Computed values

Within DD-PBE0 on HSE06 geometries, Sn_Ga-H_i in zinc-blende GaAs (F-43m) (charge +1, spin 1/2, about C3v symmetry, nucleus: As with 4 Ga at 2.45 Å, 6.22 Å from the atom with the most spin, mean of 3 alike) (remark: this charge is never the stable one; the isotropic part lacks core polarization) is found to have an isotropic part of the ⁷⁵As hyperfine interaction of 17.7 MHz and a ⁷⁵As anisotropic hyperfine constant b (A∥ = a + 2b) of 7.42 MHz.
Within LAK ΔSCF on r2SCAN geometries, an In atom (neighbours O at 1.99, 2.02, 2.07 and 2.08 Å; nearest metal In at 3.25 Å; 2.17 Å from the defect) at an O vacancy (charge +2; the missing O was bonded to 3 In; nearest metals In at 1.9 Å, In at 2.0 Å, In at 2.2 Å, In at 3.7 Å and In at 3.9 Å) in amorphous indium zinc oxide with an atomic In:Zn ratio of 5:1 (remark: not checked against measurements; a learned potential made the glass; without the cell's charged background, about 0.2 eV higher per unit of positive charge) is found to have a ΔBE(In 3d) relative to the In mean in the defect-free film of 0.41 eV.
An In atom (with a share of the trapped electrons; neighbours O at 2.13, 2.18, 2.23 and 2.28 Å; H at 2.10 Å; nearest metal In at 3.02 Å; 1.98 Å from the defect) at an O vacancy holding one H (charge -1; as H on metal; the missing O was bonded to 2 In and 1 Ga; nearest metals In at 2.0 Å, In at 2.1 Å, Ga at 2.1 Å, Zn at 2.7 Å and Zn at 3.2 Å) in a-InGaZnO (In:Ga:Zn = 2:1:1) was studied in r2SCAN ΔSCF (remark: not checked against measurements; a learned potential made the glass; it may ionize in a larger cell; metals trap two of the electrons, and in HSE06 such forms are almost never as stable as charge +1; without the cell's charged background, about 0.2 eV higher per unit of positive charge), where its ΔBE(In 3d) relative to the In mean in the defect-free film equals -0.31 eV.
Within LAK on r2SCAN geometries, an H atom (neighbours Ga at 1.63 Å (which has 4 O), In at 1.96 Å (5 O); nearest O at 2.53 and 2.58 Å) at an O vacancy holding one H (charge +1; as H on metal; the missing O was bonded to 1 In, 2 Ga and 1 Zn; nearest metals Ga at 1.8 Å, In at 2.0 Å, Ga at 2.6 Å, Zn at 3.1 Å and Ga at 3.2 Å) in a-InGaZnO (In:Ga:Zn = 3:2:1) (remark: such values missed their lab check, which had only other elements; a learned potential made the glass) is found to have a NQCC C_Q for ²H of 0.071 MHz and an asymmetry ηQ of the quadrupole coupling tensor of 0.25.
Cl loss from Si2Cl6* to give SiCl2SiCl3* and Cl* on the Si-terminated (10-12) facet of NbSi2 already carrying 13.7 F adatoms per nm² (1.53 nm² cell) was studied in RPBE//rev-vdW-DF2 (remark: the surface itself rearranges; may include a further rebuilding of the surface; it binds differently on the clean surface), where its transition-state energy relative to that on the clean surface, both referenced to the gas phase equals 1.81 eV.
Within binary-encounter-Bethe (BEB) theory on G0W0 levels//ωB97X-D3(BJ), gaseous SF5Br (name: bromopentafluorosulfur) (remark: this method missed its lab check) is found to have a maximum total EI cross section of 11.8 Å².
The etch reaction MnCl2(s) + CH3OH(g) → MnCl(OCH3)(g) + HCl(g) of bulk MnCl2 (R-3m) was studied in RPBE//r2SCAN+rVV10 (remark: only r2SCAN+rVV10 has a lab check's verdict), where its overall reaction energy, normalised to the number of atoms removed equals 1.65 eV.
Within DFT-PBEsol, the band of the Si-O stretch of OH bonded to Si (the lower in wavenumber of 2 such; 2 modes per cell) at the reacting site after the step O-H* + SiMe3(OMe) → O-SiMe2(OMe)* + CH4 on amorphous SiO2 with 4.1 OH/nm² (1.5 nm² cell) (remark: not checked against measurements; one small patch, and a learned potential made the glass; the product may have lower forms; rough, from few k-points) is found to have an infrared intensity per cell, sum of the two in-plane polarizations of 620 km/mol.
Within RPBE//rev-vdW-DF2, the H-abstraction step of adsorbed Mo((CH3)3CN)2(N(CH3)2)2 on Mo(321) at an Si areal density of 5.4 nm⁻², yielding Mo(CH3C(CH2)(CH3)N)((CH3)3CN)(N(CH3)2)2* and H* (1.67 nm² cell) (remark: the reactant is unbound in this method, so this means little) is found to have a forward activation barrier from the adsorbed reactant of 0.00 eV.
an O vacancy with added 2 F near the interface of Al2O3 on In0.5Ga0.5As(110) (0.3 Å into the amorphous Al2O3 from interface 1, the upper (110) face of In0.5Ga0.5As against Al2O3) was studied in DFT-r2SCAN (remark: one site in one model; shallow levels aren't counted), where its charge state stable throughout the band gap of In0.5Ga0.5As equals 0.00 e.
The band of the antisymmetric C-H stretch of CH2 bonded to two C (mixed with the symmetric C-H stretch of CH3 bonded to C; one mode per cell) at the reacting site after the step O-H* + Ru(EtCp)2 → O-Ru(EtCp)* + EtCpH on hydroxyl-covered (0001) face of alpha-Al2O3 with 15.3 bridged OH groups/nm² (1.4 nm² cell) was studied in DFT-PBEsol (remark: the product may have lower forms), where its mean bond length ⟨r⟩ of the stretching bonds equals 1.109 Å.
Within r2SCAN+rVV10, the oxygen dangling bond (two hafnium neighbors) with added hydrogen close to the interface of amorphous HfO2 on single-layer MoS2 (1.2 Å into the amorphous HfO2 from interface 1) (remark: one site in one model; a lower structure may be missing; not checked against measurements) is found to have a binding energy (positive if bound) relative to interstitial H 5.4 Å into the amorphous HfO2 (Fermi level at the VBM of monolayer MoS2) of 0.36 eV, a binding energy (positive if bound) relative to interstitial H 5.4 Å into the amorphous HfO2 (Fermi level at mid-gap of monolayer MoS2) of 0.36 eV and a binding energy (positive if bound) relative to interstitial H 5.4 Å into the amorphous HfO2 (Fermi level at the CBM of monolayer MoS2) of 0.36 eV.
Within rev-vdW-DF2, subsurface interstitial O under the Mo/Si-terminated tetragonal MoSi2(110) surface (the most weakly bound atom of an adsorbed layer of 9.3 O atoms/nm² (5 per cell), with the others left on the surface, most stable site up to 2.15 Å deep) (remark: metastable, as a structure with a displaced host atom lies lower) is found to have a ν_min(O) (lowest of 3 modes, fixed host) of 260 1/cm, an intermediate frequency among the three frozen-host vibrational modes of the oxygen atom of 326 1/cm and a highest of the three vibrational frequencies of O (host atoms fixed) of 720 1/cm.
Within r2SCAN on HSE06 geometries, Mg_Al-Mg_Al in wurtzite AlN (P6_3mc) (charge +1, spin 3/2, about C1 symmetry, nucleus: N with 3 Al at 1.90 to 1.93 Å and 1 Mg at 2.12 Å, 3.27 Å from the atom with the most spin) is found to have a ¹⁴N quadrupole coupling constant e²qQ/h of 4.00 MHz and a Voronoi spin population of the atom of 0.526 electrons.
Within RPBE on rescaled r2SCAN geometries, a substrate-free layer, 0.66 nm thick, parallel to the (112) plane of NbP (I4_1md) (6 atomic layers, unlike faces with the top one Nb-terminated, with 3.4 F atoms/nm² adsorbed in an ordered layer on the top face, 300 K, current along [11-1]) (remark: not checked against measurements; functionals differ widely on its moments) is found to have a G_ball/W of 2.33 G₀/nm, a conductance per unit cross-section in the ballistic limit of 0.274 ×10¹⁵ S/m², a ballistic conductance per unit area relative to bulk of 7.43, a σ/σ_bulk in the constant relaxation time approximation with τ = τ_bulk of 4.23, a majority-spin ballistic conductance fraction G_maj/(G_maj + G_min) of 55 % and a ballistic conductance relative to the clean film along the same crystal direction of 0.691.
H3PO4-mediated Si–N bond scission by water at the SiF2-NH unit of the SiF2NH(SiH2NH)3 ring (silicon nitride cluster model, aqueous phase) (3 further explicit waters, etchant at 1 mol/L, associative path) was studied in ωB97M-V/C-PCM//B3LYP-D4 (remark: this method missed its lab check), where its Gibbs free energy of intermediate 7 (adduct) relative to the separated reactants at 25 °C equals 16.6 kJ/mol, its Gibbs energy of the eighth transition state relative to the separated reactants (H transfer, 25 °C) equals 17.6 kJ/mol, its Gibbs energy of the eighth intermediate relative to the separated reactants (adduct, 25 °C) equals 3.9 kJ/mol, its Gibbs energy of the ninth transition state relative to the separated reactants (Si-N breaks, 25 °C) equals 21.8 kJ/mol and its Gibbs free energy change from the separated reactants to the product complex at 25 °C equals -25.1 kJ/mol.
Within r2SCAN+rVV10, an isolated Co adatom on Ru(0001) with 25% Ti in the top layer (remark: the added element's arrangement is assumed) is found to have a shortest distance to an Ru atom at the transition state of the lowest-barrier hop of 2.31 Å, a Δz from the clean surface's topmost atom, at the saddle point of the hop with the lowest activation energy of 1.80 Å, a Bader charge at the saddle point for the most favorable hop of 0.00 e and an absolute Hirshfeld spin moment of the adatom at the saddle point of the easiest hop of 2.10 μB.
Within optB88-vdW//rev-vdW-DF2, the reaction WCl5(g) + 5/2 H2O(g) → W(s) + 5/4 O2(g) + 5 HCl(g) (remark: this method missed its lab check, putting depositions too far uphill) is found to have a reaction energy without zero-point or thermal corrections of 7.03 eV, a reaction free energy at 200 °C with each gas at 1 bar of 4.94 eV, a reaction free energy at 300 °C with each gas at 1 bar of 4.60 eV and a reaction free energy at 400 °C with each gas at 1 bar of 4.26 eV.
An In atom (bonded to 6 O; 3.75 Å from the defect) at an O vacancy with one H 2.2 Å away (charge -1; as H on metal; the missing O was bonded to 2 Ga and 1 Zn; the metals nearest to the vacant site are Ga at 1.6 Å, Ga at 1.6 Å, Zn at 2.1 Å, Ga at 3.2 Å and Zn at 3.4 Å) in melt-quenched amorphous InGaZnO4 (quench rate 3 K/ps) was studied in DFT-r2SCAN (remark: not checked against measurements; a learned potential made the glass; metals trap two of the electrons, and in HSE06 such forms are almost never as stable as charge +1; without the cell's charged background, about 0.2 eV higher per unit of positive charge; with the core hole its sign may differ), where its initial-state contribution to the In 1s binding energy shift from the average over In atoms in the defect-free film equals -0.29 eV and its initial-state ΔBE(In 1s) vs. the same atom without the defect equals -0.04 eV.
gaseous Nb(NMe2)2 (name: bis(dimethylamido)niobium) was studied in binary-encounter-Bethe (BEB) theory on G0W0 levels//ωB97X-D3(BJ) (remark: not checked against measurements), where its rate coefficient for ionization by electron impact (Maxwell–Boltzmann distribution, k_BT_e = 2 eV) equals 3e-15 m³/s, its rate coefficient for ionization by electron impact (Maxwell–Boltzmann distribution, k_BT_e = 3 eV) equals 1.3e-14 m³/s, its rate coefficient for ionization by electron impact (Maxwell–Boltzmann distribution, k_BT_e = 5 eV) equals 5.5e-14 m³/s and its rate coefficient for ionization by electron impact (Maxwell–Boltzmann distribution, k_BT_e = 10 eV) equals 2.1e-13 m³/s.
Within DFT-r2SCAN, an intact Si–O bond close to the SiO2/polar-face 4H-SiC interface in model 3 (0.2 Å into the amorphous SiO2 from interface 1, the Si face, (0001), of 4H-SiC against SiO2, total charge 0, reaction: Si-O + H2O → Si-OH + H-O) (remark: one path at one site in one model; not checked against measurements) is found to have an initial-state energy on the reaction path, measured from the bare neutral site and isolated H2O of -0.28 eV and an energy of the reaction-path end point relative to the neutral site and H2O at infinite separation of -0.48 eV.
a Si dangling bond (backed by three N) with added H near the interface of Si3N4 on GaN(1-100) (4.5 Å into the amorphous Si3N4 from interface 1) was studied in DFT-r2SCAN (remark: one site in one model; shallow levels aren't counted; a lower structure may be missing), where its stable charge state q at EF = EV (GaN) equals 2 e and its stable charge state at the CBM of GaN equals 0.00 e.
thermal atomic layer deposition of Al3Sc on the Al/Sc-terminated Al3Sc(111) surface using Sc(N(CH3)2)_3 followed by AlH(CH3)2 (doses: 10 Pa for 2 s then 100 Pa for 10 s, with 5 s purges) was studied in a mean-field microkinetic model on rev-vdW-DF2 (worse than guessing on published processes) (remark: this model missed its lab check; growth from the precursor alone may be false; the model has no sink for the precursor's carbon, so any that stays limits growth; saturation is unsure, as dense layers rebuild the surface; the cycles deposit an excess of the co-reactant's metal, with solid C favoured; the co-reactant alone keeps depositing its own metal; not yet steady), where its net growth per cycle (GPC) of Al at 300 °C equals 490 atoms/nm², its net growth per cycle (GPC) of Sc at 300 °C equals 0.00 atoms/nm², its net growth per cycle (GPC) of Al at 400 °C equals 18 atoms/nm² and its net growth per cycle (GPC) of Sc at 400 °C equals 0.00 atoms/nm².
Within r2SCAN on HSE06 geometries, C_O-Ta_Hf in monoclinic HfO2 (charge -2, spin 1/2, on the O site with 4 Hf at a mean 2.20 Å, about C1 symmetry, nucleus: O with 2 Hf at 2.03 to 2.11 Å and 1 Ta at 2.08 Å, 2.08 Å from the atom with the most spin) (remark: in a test radical the isotropic part was over 25% off the all-electron value) is found to have an isotropic hyperfine interaction with the oxygen-17 nucleus of 0.31 MHz and an anisotropic part b of the ¹⁷O hyperfine interaction (A∥ = a_iso + 2b) of -2.30 MHz.
Au_Ge in orthorhombic GeSe was studied in r2SCAN+rVV10, where its gold Bader net charge at a total defect charge of 0 equals 0.04 e, its gold Bader net charge at a total defect charge of -1 equals -0.04 e and its gold Bader net charge at a total defect charge of -3 equals -0.35 e.
adsorbed CH3O on Ir(211) bearing 1.6 preadsorbed 1,1,1,5,5,5-hexafluoroacetylacetonate (hfac) groups per nm² (1.82 nm² cell, hfac: hexafluoroacetylacetonate) was studied in optB88-vdW//rev-vdW-DF2 (remark: the same calculation in rev-vdW-DF2 missed its lab check on clean surfaces; the clean surface's cell may differ in width), where its E_ads − E_ads(clean surface), positive if weaker equals -0.15 eV.
Within DFT-HSE06, interstitial B in InAlP2 (P-4m2) (remark: a lower state may be missing; a charge may not be stable; this method missed its lab check on levels) is found to have a zero-phonon line energy E_ZPL for capture of a hole by the defect with charge 0 of 1.49 eV, a relaxation energy for hole capture in charge state 0 of 0.33 eV, an average phonon energy for hole capture in charge state 0 of 39 meV, a lower bound on the Huang–Rhys factor S for hole capture in charge state 0 of 8.4, a classical hole capture barrier from the configuration coordinate diagram (initial charge 0) of 1.02 eV and a PL peak position for radiative hole capture by the 0 charge state of 1.16 eV.
Within LAK on r2SCAN geometries, an O atom (bonded to 3 In; 3.31 Å from the defect) (the lower in coupling of 2 such) at interstitial H (charge +1; as a hydroxyl; nearest metals In at 2.7 Å, In at 2.7 Å, In at 2.7 Å, In at 3.2 Å and In at 3.8 Å) in amorphous In2O3 (remark: such values missed their lab check; a learned potential made the glass; the structure isn't a minimum in HSE06; the sign means little, as η is near 1) is found to have a ¹⁷O C_Q of 3.66 MHz.
Within DFT-r2SCAN, an O atom (bonded to 3 Ga; 2.64 Å from the defect) at an O vacancy holding one H (charge +1; as H on metal; the missing O was bonded to 1 Ga and 2 Zn; nearest metals Ga at 1.7 Å, Zn at 1.9 Å, Zn at 3.3 Å, Zn at 3.3 Å and Ga at 3.3 Å) in amorphous Ga-Zn oxide (Ga:Zn = 1:2) (remark: such values missed their lab check; a learned potential made the glass) is found to have a ¹⁷O C_Q of 5.95 MHz and an asymmetry ηQ of the quadrupole coupling tensor of 0.23.
a shorted capacitor of wurtzite Al0.67Sc0.33N (0001) between Pt(111) electrodes (8 cation planes thick, ordered alloy with zigzag chains of the rarer cation, fcc Pt strained to fit the film, abrupt single-domain model, with W in place of the metal of the electrode's first plane at its top interface, polarized toward the top interface, at the interface that the polarization points toward) was studied in r2SCAN+rVV10 (remark: not checked against measurements; an electrode reconstructed), where its distance along the interface normal from the film's last cations to the 1st electrode layer equals 2.64 Å, its corrugation of the electrode plane nearest the film equals 0.20 Å, its electrode Bader charge (half nearest the interface) equals -3.00 e/nm², its mean Bader charge q_Bader of the film's outermost N equals -2.21 e and its largest outward offset of the film's N from its terminal cation layer equals -0.49 Å.
the reaction [CH3][N]1[SiH]2[N]([CH3])[C]12[CH3]* → [CH3][N]1[Si]2[N]([CH3])[C]12[CH3]* + H* on Co(0001) was studied in RPBE//rev-vdW-DF2 (remark: not checked against measurements), where its reaction energy relative to isolated adsorbed species, without coadsorbate interactions equals -0.26 eV.
Within DD-r2SCAN, Ta_Hf-V_Hf in ordered Hf0.5Zr0.5O2 (Pc) (an ordered alloy, in its lowest form at each charge) (remark: not checked against measurements) is found to have a trap level Et − Ev (−3/−1) of 2.08 eV, a pressure coefficient of ε(-1/-3) − EV of 15 meV/GPa and a d(EC − ET)/dp, -1/-3 level of -1 meV/GPa.